Calculated properties

GaAlTe2 [P-6m2], at 300 K by r²SCAN+rVV10 -> median speed of heat-carrying phonons along the highest-κ direction 1.5 km/s, median lifetime of heat-carrying phonons along the direction of highest thermal conductivity 44 ps
trigonal Cl2SiY2 [P-3m1], for T = 600 K by r²SCAN+rVV10 -> median speed of heat-carrying phonons along the highest-κ direction 2.2 km/s, median lifetime of heat-carrying phonons along the direction of highest thermal conductivity 6.2 ps
tetragonal AgGa5Se8 [P-42m], for T = 300 K by r²SCAN+rVV10 -> median speed of heat-carrying phonons along the highest-κ direction 1.3 km/s, median lifetime of heat-carrying phonons along the direction of highest thermal conductivity 15 ps
orthorhombic Ga5P3Se3 [Pmm2], for T = 600 K by r2SCAN meta-GGA -> median heat-carrier speed in the least thermally conductive direction 1.7 km/s, median lifetime of the phonons responsible for heat conduction along the hardest heat-flow direction 29 ps
monoclinic CuGeS3 [P2_1/m], for T = 600 K by r²SCAN+rVV10 -> median speed of heat-carrying phonons along the highest-κ direction 2.2 km/s, median lifetime of heat-carrying phonons along the direction of highest thermal conductivity 3.2 ps
monoclinic CrGeS3 [P2_1/m], for T = 300 K by r²SCAN+rVV10 -> median speed of heat-carrying phonons along the highest-κ direction 2.6 km/s, median lifetime of heat-carrying phonons along the direction of highest thermal conductivity 8.8 ps
trigonal MoS2Se2W [P-3m1], for T = 300 K by r²SCAN+rVV10 -> median heat-carrier speed in the least thermally conductive direction 1.4 km/s, median lifetime of the phonons responsible for heat conduction along the hardest heat-flow direction 140 ps
orthorhombic Ba2MgSe5Zr [Cmc2_1], for T = 300 K by r²SCAN+rVV10 -> median speed of heat-carrying phonons along the highest-κ direction 1.3 km/s, median lifetime of heat-carrying phonons along the direction of highest thermal conductivity 5.6 ps
monoclinic BaO8P2Si [C2/m], for T = 300 K by r2SCAN meta-GGA -> median heat-carrier speed in the least thermally conductive direction 2.4 km/s, median lifetime of the phonons responsible for heat conduction along the hardest heat-flow direction 11 ps
monoclinic CrSe4Te [P2/m], for T = 300 K by r²SCAN+rVV10 -> median speed of heat-carrying phonons along the highest-κ direction 1.9 km/s, median lifetime of heat-carrying phonons along the direction of highest thermal conductivity 19 ps
tetragonal La2O2Te [I4/mmm], for T = 300 K by r2SCAN meta-GGA -> median speed of heat-carrying phonons along the highest-κ direction 1.7 km/s, median lifetime of heat-carrying phonons along the direction of highest thermal conductivity 11 ps
monoclinic BiInS [C2/m], for T = 600 K by r²SCAN+rVV10 -> median heat-carrier speed in the least thermally conductive direction 0.91 km/s, median lifetime of the phonons responsible for heat conduction along the hardest heat-flow direction 23 ps
monoclinic InSe [C2/m], for T = 600 K by r²SCAN+rVV10 -> median heat-carrier speed in the least thermally conductive direction 0.88 km/s, median lifetime of the phonons responsible for heat conduction along the hardest heat-flow direction 8.5 ps
orthorhombic AgO8ScTe2 [Cmmm], for T = 300 K by r2SCAN meta-GGA -> median heat-carrier speed in the least thermally conductive direction 2.0 km/s, median lifetime of the phonons responsible for heat conduction along the hardest heat-flow direction 4.5 ps
orthorhombic Au2O7Se2 [Pba2], for T = 300 K by r²SCAN+rVV10 -> median heat-carrier speed in the least thermally conductive direction 1.1 km/s, median lifetime of the phonons responsible for heat conduction along the hardest heat-flow direction 13 ps
tetragonal Ba2OTe [P4/nmm], for T = 600 K by r²SCAN+rVV10 -> median heat-carrier speed in the least thermally conductive direction 1.4 km/s, median lifetime of the phonons responsible for heat conduction along the hardest heat-flow direction 5.0 ps
monoclinic ordered AuTe0.5S0.5 [Cm], for T = 300 K by r²SCAN+rVV10 -> median heat-carrier speed in the least thermally conductive direction 0.66 km/s, median lifetime of the phonons responsible for heat conduction along the hardest heat-flow direction 25 ps
monoclinic MnO4P [C2/c], for T = 600 K by r²SCAN+U -> median heat-carrier speed in the least thermally conductive direction 1.9 km/s, median lifetime of the phonons responsible for heat conduction along the hardest heat-flow direction 2.2 ps
NdBi2O4Br [P4/mmm], at 300 K by r2SCAN meta-GGA -> median heat-carrier speed in the least thermally conductive direction 1.6 km/s, median lifetime of the phonons responsible for heat conduction along the hardest heat-flow direction 52 ps
matlockite-type BiIO, for T = 300 K by r²SCAN+rVV10 -> median speed of heat-carrying phonons along the highest-κ direction 1.5 km/s, median lifetime of heat-carrying phonons along the direction of highest thermal conductivity 10 ps
ferroelectric Bi2O9SrTa2, for T = 300 K by r2SCAN meta-GGA -> median speed of heat-carrying phonons along the highest-κ direction 1.7 km/s, median lifetime of heat-carrying phonons along the direction of highest thermal conductivity 1.0 ps
CsEuSiS4 [P212121], at 600 K by r²SCAN+rVV10 -> median speed of heat-carrying phonons along the highest-κ direction 1.3 km/s, median lifetime of heat-carrying phonons along the direction of highest thermal conductivity 4.8 ps
orthorhombic NdPS [Pnma], for T = 600 K by r2SCAN meta-GGA -> median speed of heat-carrying phonons along the highest-κ direction 2.0 km/s, median lifetime of heat-carrying phonons along the direction of highest thermal conductivity 5.6 ps
monoclinic AsBi2S2 [C2/m], for T = 600 K by r²SCAN+rVV10 -> median speed of heat-carrying phonons along the highest-κ direction 1.3 km/s, median lifetime of heat-carrying phonons along the direction of highest thermal conductivity 5.6 ps
rhombohedral Co3MnO8 [R-3m], for T = 300 K by r²SCAN+U+rVV10 -> median speed of heat-carrying phonons along the highest-κ direction 4.4 km/s, median lifetime of heat-carrying phonons along the direction of highest thermal conductivity 21 ps
Hf2N2Se [P-3m1], at 600 K by r2SCAN meta-GGA -> median heat-carrier speed in the least thermally conductive direction 1.6 km/s, median lifetime of the phonons responsible for heat conduction along the hardest heat-flow direction 6.7 ps
SrZnOTe [P63mc], at 300 K by r2SCAN meta-GGA -> median heat-carrier speed in the least thermally conductive direction 1.5 km/s, median lifetime of the phonons responsible for heat conduction along the hardest heat-flow direction 17 ps
triclinic Cl3INV [P-1], for T = 300 K by r²SCAN+U+rVV10 -> median heat-carrier speed in the least thermally conductive direction 0.88 km/s, median lifetime of the phonons responsible for heat conduction along the hardest heat-flow direction 8.7 ps
orthorhombic GaNOSn [Pca2_1], for T = 300 K by r²SCAN+rVV10 -> median speed of heat-carrying phonons along the highest-κ direction 2.5 km/s, median lifetime of heat-carrying phonons along the direction of highest thermal conductivity 84 ps
orthorhombic CoCrSe2 [Pmm2], for T = 600 K by r²SCAN+rVV10 -> median speed of heat-carrying phonons along the highest-κ direction 1.9 km/s, median lifetime of heat-carrying phonons along the direction of highest thermal conductivity 12 ps
Ba2Bi2O2Se3 [C2/m], at 300 K by r²SCAN+rVV10 -> median speed of heat-carrying phonons along the highest-κ direction 1.3 km/s, median lifetime of heat-carrying phonons along the direction of highest thermal conductivity 5.0 ps
monoclinic HfO4Zn2 [C2/m], for T = 300 K by r2SCAN meta-GGA -> median speed of heat-carrying phonons along the highest-κ direction 2.4 km/s, median lifetime of heat-carrying phonons along the direction of highest thermal conductivity 20 ps